DFT results

## solid Ta(C5Me5)2H3, molecular crystal in the P21/c structure, primitive cell of 8 formula units
r²SCAN-D4//rev-vdW-DF2 results
remark: the same calculation in rev-vdW-DF2 missed its lab check on differences between like compounds
ΔE_sub (static, no vibrations): 103.7 kJ mol⁻¹
approximate solid-to-gas enthalpy change at 298 K (static energy change − 2RT): 98.7 kJ mol⁻¹
D4 London dispersion contribution to the sublimation energy (no vibrations): 73.4 kJ mol⁻¹

## solid W(C5H8N2)(CO)5 (C5H8N2 has SMILES Cn1[c-][n+](C)cc1), molecular crystal, space group Cc, 4 formula units per primitive cell, hypothetical packing copied from the Cr analogue
r²SCAN+rVV10//rev-vdW-DF2 results
remark: the same calculation in rev-vdW-DF2 missed its lab check on differences between like compounds
ΔE_sub (static, no vibrations): 123.7 kJ mol⁻¹
solid-to-gas enthalpy change at 298 K: 118.4 kJ mol⁻¹